DFT results

PBEsol gives CdNi3O4 (space group Pm-3m) (remark: doubtful) a density of states N(E) averaged over approximately E_F ± 0.2 eV of 0.609 states/eV per atom.
LDA (VWN) gives trigonal Si2CGe (space group P3m1) a density of states N(E) averaged over approximately E_F ± 0.2 eV of 0.222 states/eV per atom and an average v_F of 4.877 10⁵ m/s.
PBEsol gives a two-dimensional crystal of MoReS2Se2 (under an in-plane biaxial strain of -0.75%) a density of states N(E) averaged over approximately E_F ± 0.2 eV of 0.456 states/eV per atom, a strain energy of 1.333 meV per atom and a mean in-plane 2D stress (positive = tensile) of -0.941 N/m.
LDA predicts that hexagonal close-packed iridium has a density of states N(E) averaged over approximately E_F ± 0.2 eV of 1.149 states/eV per atom and an average v_F of 5.410 10⁵ m/s.
revPBE gives Ba2BiTaO6 (space group P4/mmm) a density of states N(E) averaged over approximately E_F ± 0.2 eV of 0.096 states/eV per atom.
PBE predicts that orthorhombic Ta2NbSi6 (space group C222) has a density of states N(E) averaged over approximately E_F ± 0.2 eV of 0.373 states/eV per atom.
PBEsol gives orthorhombic WTi3Si4 (space group Pmm2) ((010) plane strained biaxially by +1%) a density of states N(E) averaged over approximately E_F ± 0.2 eV of 0.518 states/eV per atom, a strain energy of 2.151 meV per atom and an average in-plane stress (σ_xx + σ_yy)/2 (tensile > 0) of 2.272 GPa.
PBEsol gives monoclinic Si5C3 (space group Pm) a density of states N(E) averaged over approximately E_F ± 0.2 eV of 0.239 states/eV per atom.
LDA gives orthorhombic VTa3Si4 (space group Pmmm) a density of states N(E) averaged over approximately E_F ± 0.2 eV of 0.472 states/eV per atom.
PBEsol gives tetragonal TiMoRu3Co3 (space group P4mm) (external pressure of 2 GPa) a density of states N(E) averaged over approximately E_F ± 0.2 eV of 1.127 states/eV per atom.
PBE gives Ti2PdZn (space group P4/mmm) (+1% biaxial strain in the (001) plane) a density of states N(E) averaged over approximately E_F ± 0.2 eV of 1.117 states/eV per atom, an average v_F of 2.577 10⁵ m/s, a strain energy of 0.526 meV per atom and an average in-plane stress (σ_xx + σ_yy)/2 (tensile > 0) of 0.825 GPa.
PBEsol predicts that gamma′-TiNi3 (remark: doubtful) has a density of states N(E) averaged over approximately E_F ± 0.2 eV of 0.241 states/eV per atom.
LDA predicts that 1T-VTe2 (space group P-3m1) has a density of states N(E) averaged over approximately E_F ± 0.2 eV of 0.895 states/eV per atom, an average v_F of 2.905 10⁵ m/s, a maximum atom-resolved spin moment of 0.013 μB and a degree of spin polarisation around E_F of -0.56 %.
r2SCAN predicts that ZrV4N5 (space group R-3m) has a density of states N(E) averaged over approximately E_F ± 0.2 eV of 0.682 states/eV per atom.
PBE predicts that cubic SrSnNbTiO6 (space group F-43m) (external pressure of 7.5 GPa) has a density of states N(E) averaged over approximately E_F ± 0.2 eV of 0.251 states/eV per atom.
r²SCAN+rVV10 predicts that trigonal VReSTe3 (space group P3m1) (external pressure of 2 GPa) has a density of states N(E) averaged over approximately E_F ± 0.2 eV of 0.936 states/eV per atom.
optB88-vdW gives tetragonal NaZn2Mg2 (space group I4/mmm) a density of states N(E) averaged over approximately E_F ± 0.2 eV of 0.387 states/eV per atom.
r2SCAN predicts that monoclinic S (sulphur) (space group C2/m) (remark: doubtful) has a density of states N(E) averaged over approximately E_F ± 0.2 eV of 0.359 states/eV per atom.
LDA predicts that trigonal NbSbCl (space group P3m1) has a density of states N(E) averaged over approximately E_F ± 0.2 eV of 0.538 states/eV per atom and an average v_F of 4.195 10⁵ m/s.
PBE predicts that hexagonal Zr3Cu4Ge2 (space group P-62m) has a density of states N(E) averaged over approximately E_F ± 0.2 eV of 0.364 states/eV per atom.
PBE predicts that Se (space group C2/m) (at 4.5 GPa) (remark: doubtful) has a density of states N(E) averaged over approximately E_F ± 0.2 eV of 0.165 states/eV per atom.
rev-vdW-DF2 predicts that Ga3AlN3Sb (space group P3m1) (+3% biaxial strain in the (0001) plane) has a density of states N(E) averaged over approximately E_F ± 0.2 eV of 0.126 states/eV per atom, a strain energy of 23.28 meV per atom and an average in-plane stress (σ_xx + σ_yy)/2 (tensile > 0) of 7.752 GPa.
WC gives AgCu4NiSn2 (space group R3m) (at 2 GPa) a density of states N(E) averaged over approximately E_F ± 0.2 eV of 0.307 states/eV per atom.
MS2 gives γ-Nb4N3 a density of states N(E) averaged over approximately E_F ± 0.2 eV of 0.397 states/eV per atom.
PBEsol predicts that rock-salt LuS (space group Fm-3m) (-1% biaxial strain in the (110) plane) (remark: doubtful: the k-mesh, or the interpolation on it, may be too coarse) has a density of states N(E) averaged over approximately E_F ± 0.2 eV of 0.396 states/eV per atom and an average v_F of 9.553 10⁵ m/s.
vdW-DF-cx predicts that TaHf2NbSi4 (space group Pmmm) has a density of states N(E) averaged over approximately E_F ± 0.2 eV of 0.467 states/eV per atom.
PBEsol+SOC predicts that rhombohedral CSi3 (space group R-3m) has a density of states N(E) averaged over approximately E_F ± 0.2 eV of 0.401 states/eV per atom and an average v_F of 6.932 10⁵ m/s.
AM05 gives CaN2 (space group I4/mmm) a density of states N(E) averaged over approximately E_F ± 0.2 eV of 0.455 states/eV per atom and an average v_F of 5.376 10⁵ m/s.
r2SCAN predicts that MnP-type nickel monosilicide (space group Pnma) (-1.2% axial strain in the [001] direction) has a density of states N(E) averaged over approximately E_F ± 0.2 eV of 0.243 states/eV per atom, a strain energy of 0.679 meV per atom and a uniaxial stress (tension positive) of -1.788 GPa.
TPSS predicts that orthorhombic HfZrW2Mo2 (space group Imm2) (external pressure of 9 GPa) has a density of states N(E) averaged over approximately E_F ± 0.2 eV of 0.470 states/eV per atom.
WC predicts that VSe (space group P63/mmc) (on the lattice of VP) has a density of states N(E) averaged over approximately E_F ± 0.2 eV of 0.709 states/eV per atom.
PBE gives anti-NiAs-type niobium mononitride a density of states N(E) averaged over approximately E_F ± 0.2 eV of 0.199 states/eV per atom and an average v_F of 4.698 10⁵ m/s.